Computed values

compound  symmetry  system  theory  remark  result
Ga7Ni3  #229  -  DFT (r2SCAN)  -  incompressibility 118 GPa
Na2CaP2O7  P-1  -  r2SCAN+U, at the ground state's structure  -  predicted Ce³⁺ 5d level position below the host CBM 1.00 eV
Ag8S8Sn3Te4W  #8  (110) surface  r2SCAN+rVV10  perhaps lowered by a distortion  surface energy 0.43 J/m2
Au3In20MoSe32  Cm  -  r2SCAN+rVV10  -  mean atomic volume 27.9 Å3/atom
grattarolaite (Fe3O3(PO4))  R3m  (11-20) surface  r2SCAN+U  -  IP 7.27 eV
GeInS3  #162  -  QSGW with the vertex  -  vertex-corrected QSGW band gap 2.29 eV; minimum direct band gap from QSGW with vertex corrections 2.98 eV
AlHo3N  #221  -  DFT (r2SCAN)  -  shear modulus μ 76 GPa; Young's modulus 182 GPa
scheelite-type strontium tungsten oxide  -  iron incorporated on the strontium sublattice  the study of a defect in HSE06 (with r2SCAN's lattice and size correction)  -  HSE06 donor ionization energy 4.05 eV; HSE06 defect acceptor level above the VBM 5.27 eV; distance of the deepest charge transition level from the closer band edge, calculated with HSE06 2.09 eV